* trigonal Au2 La2 Si1 Sn1 [P3m1]: DFT-r2SCAN bulk resistivity times mean free path along the axis where the product is largest 143 ×10⁻¹⁶ Ω m²
* orthorhombic Ag1 Si2 Sr3 [Pnma]: DFT-r2SCAN bulk resistivity times mean free path along the axis where the product is largest 109 ×10⁻¹⁶ Ω m²
* Zr2Fe3Ru [P63/mmc]: DFT-r2SCAN bulk resistivity times mean free path along the axis where the product is largest 27.0 ×10⁻¹⁶ Ω m², transport spin polarisation 11 %
* BaIn2Sn2 [I4/mmm]: DFT-r2SCAN bulk resistivity times mean free path along the axis where the product is largest 83.5 ×10⁻¹⁶ Ω m²
* orthorhombic Ca3 Pd2 Zn3 [Cmcm]: DFT-r2SCAN bulk resistivity times mean free path along the axis where the product is largest 29.1 ×10⁻¹⁶ Ω m²
* monoclinic Ag4 Ga2 Zn5 [P2/m]: DFT-r2SCAN bulk resistivity times mean free path along the axis where the product is largest 14.8 ×10⁻¹⁶ Ω m²
* rhombohedral Al1 In1 Y4 Zn2 [R-3m]: DFT-r2SCAN bulk resistivity times mean free path along the axis where the product is largest 35.2 ×10⁻¹⁶ Ω m²
* tetragonal Au3 Fe1 [P4/mmm]: DFT-r2SCAN bulk resistivity times mean free path along the axis where the product is largest 23.9 ×10⁻¹⁶ Ω m²